{"formula": "AlGa5Sb5As", "sg": "P3m1", "xc": "PET-MAD-S 1.6 (machine-learned potential)", "remark": "without LO-TO splitting", "highest Γ-point phonon frequency [cm-1]": 335}
{"formula": "Fr2Li3Cl5", "sg": "C2/m", "xc": "hybrid DFT (HSE06)", "remark": "without LO-TO splitting", "highest Γ-point phonon frequency [cm-1]": 384}